Computed values

crystal	symmetry	case	method	remark	result
(110) Zr2Pt3Si4 surface	Cmce	d_slab = 10.1 Å	HSE06	-	electronic density of states near the Fermi level (within about 0.2 eV) 0.249 states/eV per atom
(10-10) Fe2Co surface	P-3m1	d_slab = 6.9 Å	PBEsol	-	electronic density of states near the Fermi level (within about 0.2 eV) 0.731 states/eV per atom; electron spin polarization in an energy window around EF -58.29 %; maximum local spin moment 2.866 μB
(101) Co2PtNi2Al5 surface	P4/mmm	d_slab = 5.5 Å	r2SCAN	-	electronic density of states near the Fermi level (within about 0.2 eV) 0.452 states/eV per atom; electron spin polarization in an energy window around EF -1.72 %; maximum local spin moment 1.846 μB
ThCr2Si2-type BaRh2As2	I4/mmm	(101) surface, 3.8 Å film	r2SCAN	-	electronic density of states near the Fermi level (within about 0.2 eV) 1.089 states/eV per atom
Ca3PdIn3Ge2	P-62m	-	GAM	-	electronic density of states near the Fermi level (within about 0.2 eV) 0.280 states/eV per atom
Sr6MgAg	-	(100) film, about 9 Å thick ({110} on the underlying tetragonal axes)	r2SCAN	-	electronic density of states near the Fermi level (within about 0.2 eV) 1.175 states/eV per atom
WFe5Al4	P4/mmm	-	PBEsol	doubtful: it relaxed to a cell whose proportions differ from the given one's by over 8%	electronic density of states near the Fermi level (within about 0.2 eV) 0.944 states/eV per atom; electron spin polarization in an energy window around EF -50.91 %; maximum local spin moment 0.779 μB
(100) TaNb3C2 surface	Pmn21	d_slab = 9.2 Å	r2SCAN+SOC	-	electronic density of states near the Fermi level (within about 0.2 eV) 0.520 states/eV per atom